Calculated properties

one Br atom on free-standing 1H-MoS2 monolayer doped with one O on an upper-face S site was studied in transition-state theory on r2SCAN+rVV10 (remark: not checked against measurements; bonds of the sheet break open; new bonds form within the sheet; the atom probably desorbs more easily than it passes; rough, by a factor of ten or more; no tunnelling), where its log10 of the barrier-crossing rate through the sheet in s⁻¹, guest landed from above, 25 °C equals -132.0, its log10 of the prefactor for crossing the barrier through the sheet in s⁻¹ (from where it lands from above, 25 °C) equals 11.0, its log10 of the barrier-crossing rate through the sheet in s⁻¹, guest landed from above, 400 °C equals -52.3 and its log10 of the prefactor for crossing the barrier through the sheet in s⁻¹ (from where it lands from above, 400 °C) equals 11.0.

a single Br atom interacting with a perfect free-standing graphene monolayer was studied in transition-state theory on RPBE-D3(0) on r2SCAN+rVV10 geometries (remark: not checked against measurements; bonds of the sheet break open; the atom probably desorbs more easily than it passes; rough, by a factor of ten or more; no tunnelling), where its log₁₀ of the rate in s⁻¹ of crossing the membrane's permeation barrier from the landing site (T = 25 °C) equals -222.5 and its log₁₀ of the rate in s⁻¹ of crossing the membrane's permeation barrier from the landing site (T = 400 °C) equals -92.3.

Within transition-state theory on rev-vdW-DF2 on r2SCAN+rVV10 geometries, a single NO molecule on suspended graphene with one H-terminated nanopore (one six-atom ring missing, one H on each of 6 rim atoms) (remark: not checked against measurements; a lower site may be missing; rough, by a factor of ten or more; no tunnelling) is found to have a common logarithm of the passage rate in s⁻¹ through one opening from gas at 1 bar and 25 °C of -16.4 and a common logarithm of the passage rate in s⁻¹ through one opening from gas at 1 bar and 400 °C of -4.6.